First-principles data

1. Ge₅Si₃ (P3m1), -1.2% uniaxial strain along [0001]: Tersoff (force field) (remark: without LO-TO splitting) top zone-centre optical mode 503 1/cm
2. L12 TiPt₃ (Pm-3m): PBE (remark: doubtful) electronic DOS in a window of about ±0.2 eV centered on the Fermi energy 0.388 states/eV per atom, average electron speed at the Fermi level 2.536 10⁵ m/s, ρ_0λ averaged over transport directions 38.76 10⁻¹⁶ Ω m²
3. BaSr₂Hf₃O₉ (P4/mmm): PBEsol m_e* 0.46 m0
4. InS, sheet, -2.4% uniaxial strain along a shortest lattice vector: PBEsol m_e* 0.24 m0
5. MgZnO₂ (Pm): PBEsol cell parameter a 5.630 Å, cell length b 3.265 Å, unit cell dimension c 10.30 Å, volumetric mass density 4.270 g/cc, average nearest-neighbor distance 1.968 Å, conventional unit cell angle β 90.02 deg
6. PbGeO₂ (P4mm): r2SCAN+rVV10 m_e* 0.28 m0
7. VPtS₂Se₂, two-dimensional (2D) nanosheet: LDA electronic DOS in a window of about ±0.2 eV centered on the Fermi energy 0.396 states/eV per atom, spin polarization ratio near the Fermi energy 83.39 %, maximum local spin moment 1.079 μB
8. SiBC (P-6m2), on the lattice of GaBC: PBE electronic DOS in a window of about ±0.2 eV centered on the Fermi energy 0.273 states/eV per atom, average electron speed at the Fermi level 10.32 10⁵ m/s
9. InAlAsSb (R3m), -3.6% biaxial strain in the (0001) plane, other dimensions held: PBE strain energy per atom 31.05 meV/atom, direction-averaged in-plane stress σ_ip (positive for tension) -5.064 GPa
10. TaWSe4, sheet: LDA (remark: doubtful: it includes the strain energy of another functional's geometry) formation energy -0.63 eV/atom
11. SnSiO₄ (F-43m): mBJ computed direct band gap 5.157 eV
12. BaSrHfTiO6 (P42/mmc): MACE-MPA-0+D3(BJ) (machine-learned potential) atomic volume 13.4 A^3/atom
13. CoAgGa (P3m1), spins alternating (10-11) planes: PBE electronic DOS in a window of about ±0.4 eV centered on the Fermi energy 0.942 states/eV per atom, maximum local spin moment 1.018 μB, energy relative to the ferromagnetically initialized state 61.64 meV per Co atom
14. Ga2PAs (Pm), Pm order with 56% unlike pairs: SevenNet-l3i5 (machine-learned potential) atomic volume 22.1 A^3/atom
15. Zr2SiO3 (P-6m2): r²SCAN electronic DOS in a window of about ±0.2 eV centered on the Fermi energy 0.494 states/eV per atom
16. Ba2Hf2N3F3 (P4mm): PET-MAD-S 1.6 (machine-learned potential) (remark: doubtful: it relaxed to a cell whose proportions differ from the given one's by over 8%; without LO-TO splitting) top zone-centre optical mode 867 1/cm
17. tungsten triselenide (P6/mmm): PET-MAD-S 1.6 (machine-learned potential) elastic modulus C44 6.49 GPa, polycrystalline Poisson's ratio ν (Hill average) 0.340, longitudinal wave speed c_L in a polycrystal 4.315 km/s, polycrystalline shear wave velocity 2.122 km/s, Debye temperature from elastic constants 225.4 K
18. HfNbTi₂O₈ (P422), -2.4% biaxial strain in the (100) plane: PBEsol magnetization M 0.08 μ_B/atom
19. Cd₂HgZnS₄ (P3m1), P3m1 order with 30% unlike pairs: Stillinger-Weber (force field) B_0 73 GPa
20. Ga6Al2TeSe7 (P3m1): r2SCAN+D3(BJ) cell parameter a 3.792 Å, unit cell dimension c 32.48 Å, volumetric mass density 4.733 g/cc, average nearest-neighbor distance 2.462 Å, shortest center-to-vertex distance in the Al coordination polyhedron 2.450 Å, longest Al bond length in the first coordination shell 2.482 Å
21. Al₂PAs (R3m), +3% biaxial strain in the (0001) plane: PBEsol atomic volume 22.6 A^3/atom
22. In₆PAs₅ (Cm), -4.5% biaxial strain in the (100) plane, other dimensions held: r²SCAN computed direct band gap 0.629 eV
23. GeSi₅N₈ (I-4): HSE06@PBE computed direct band gap 5.399 eV
24. potassium tetrafluoroaluminate (I-4m2), +3% shear strain between [100] and [001]: PET-OMAD-S (machine-learned potential) strain energy per atom 0.323 meV/atom, shear stress 0.220 GPa